Relaxed structures from a DFT study of the aqueous cleavage of the Si-N bond of SiF3-NHSiH3 (a cluster model of silicon nitride) by water (helped by acetic acid); 3 further explicit waters

They can include metastable forms and fragments. Learned potentials proposed many of the starting structures.

An intermediate (2 C, 3 F, 16 H, 1 N, 6 O and 2 Si atoms, singlet), relaxed in B3LYP-D4 in a continuum of water:
30
pbc="F F F"
F -0.471 -0.938 -0.542
Si 0.297 0.563 -0.727
F 0.98 2.084 -0.878
F 0.853 0.096 -2.251
N -1.32 1.234 -1.533
Si -2.598 1.996 -0.488
O 2.399 -2.518 -0.18
C -0.82 1.794 3.065
C 0.121 1.214 2.053
O 1.295 0.918 2.327
O -0.392 1.045 0.867
O 0.025 -3.103 1.104
O 1.819 -0.053 0.027
O 1.735 -2.475 -2.848
H -1.039 1.912 -2.253
H -3.657 2.42 -1.435
H -3.127 0.976 0.43
H -2.022 3.176 0.177
H 1.632 -2.927 0.285
H 2.223 -2.658 -1.143
H -1.109 2.807 2.742
H -1.739 1.189 3.101
H -0.353 1.837 4.056
H 1.862 0.233 0.994
H -0.326 -2.355 0.581
H -0.499 -3.871 0.829
H -1.744 0.464 -2.065
H 2.064 -1.06 -0.049
H 1.434 -1.548 -2.774
H 2.477 -2.45 -3.472
